Calculations on aqueous [Ba(C2H6O7P2)(H2O)6] (distorted capped square antiprismatic, singlet, ligand bound by 1 alcohol OH and 2 phosphoryl O, protonated at coordinated alcohol O and phosphoryl O ×2; ligand, in any protonation state: 1-hydroxyethane-1,1-diphosphonate) with B3LYP-D4/C-PCM with no outer waters yield a length of the O–H bond to the most positive H atom of 0.972 angstrom, a zero point energy E_ZP of 647.8 kJ mol⁻¹ and a coordination number of Ba of 9.

Calculations on the dication [Sr(NH3)(H2O)8]²⁺ in water (tricapped trigonal prismatic, singlet) with B3LYP-D4/C-PCM with no outer waters yield a length of the O–H bond to the most positive H atom of 0.970 angstrom, a zero point energy E_ZP of 587.5 kJ mol⁻¹ and a coordination number of Sr of 9.

Calculations on the aqueous [Ru(CH3N5)(OH)2(H2O)3]⁺ ion (octahedral, doublet, ligand bound by 1 ring N, protonated at ring N; ligand, in any protonation state: 5-aminotetrazolate) with B3LYP-D4/C-PCM with no outer waters yield a length of the O–H bond to the most positive H atom of 0.972 angstrom, a zero point energy E_ZP of 443.9 kJ mol⁻¹ and a coordination number of Ru of 6.

With B3LYP-D4/C-PCM with no outer waters, we obtain for aqueous-phase [RuOF4(OH)]− (oct., spin mult. 1) a length of the O–H bond to the most positive H atom of 0.978 angstrom, a zero point energy E_ZP of 67.2 kJ mol⁻¹ and a coordination number of Ru of 6.

Calculations on aqueous [SnF2(H2O)4]²⁺ (octahedral, singlet) with B3LYP-D4/C-PCM with no outer waters yield a length of the O–H bond to the most positive H atom of 0.978 angstrom, a zero point energy E_ZP of 277.0 kJ mol⁻¹ and a coordination number of Sn of 6.

Calculations on aqueous-phase [MoO3(C6H4NO2)(H2O)]− (distorted octahedral, singlet, ligand bound by 1 carboxyl O and 1 ring N; ligand, in any protonation state: picolinate) with B3LYP-D4/C-PCM with no outer waters yield a length of the O–H bond to the most positive H atom of 0.971 angstrom, a zero point energy E_ZP of 333.3 kJ mol⁻¹ and a coordination number of Mo of 6.

Calculations on aqueous [ZnCl3(OH)]²⁻ (tetrahedral, singlet) with B3LYP-D4/C-PCM with no outer waters yield a length of the O–H bond to the most positive H atom of 0.968 angstrom, a zero point energy E_ZP of 37.5 kJ mol⁻¹ and a coordination number of Zn of 4.

With B3LYP-D4/C-PCM with no outer waters, we obtain for aqueous-phase [Ge(C3H2O4)(OH)3(H2O)]− (distorted octahedral, singlet, ligand bound by 2 carboxyl O; ligand, in any protonation state: malonate) a length of the O–H bond to the most positive H atom of 0.971 angstrom, a zero point energy E_ZP of 314.8 kJ mol⁻¹ and a coordination number of Ge of 6.

With B3LYP-D4/C-PCM with no outer waters, we obtain for aqueous C4H5O5⁻ (singlet, closed by a hydrogen bond from an acidic OH to another of its oxygens, protonated at alcohol O and carboxyl O; ligand, in any protonation state: L-malate) a length of the O–H bond to the most positive H atom of 0.978 angstrom and a zero point energy E_ZP of 253.5 kJ mol⁻¹.

With B3LYP-D4/C-PCM with no outer waters, we obtain for aqueous-phase [TaCl(OH)4(H2O)] (oct., spin mult. 1) a length of the O–H bond to the most positive H atom of 0.972 angstrom, a zero point energy E_ZP of 200.3 kJ mol⁻¹ and a coordination number of Ta of 6.

Calculations on aqueous-phase [ZrCl(OH)4(H2O)]− (singlet state, distorted octahedral geometry) with B3LYP-D4/C-PCM with no outer waters yield a length of the O–H bond to the most positive H atom of 0.971 angstrom, a zero point energy E_ZP of 191.5 kJ mol⁻¹ and a coordination number of Zr of 6.

With B3LYP-D4/C-PCM with no outer waters, we obtain for aqueous [Ru(C6H6O7)(H2O)4]⁺ (octahedral, doublet, ligand bound by 1 alcohol O and 1 carboxyl O, protonated at carboxyl O ×2; ligand, in any protonation state: citrate) a length of the O–H bond to the most positive H atom of 0.972 angstrom, a zero point energy E_ZP of 615.2 kJ mol⁻¹ and a coordination number of Ru of 6.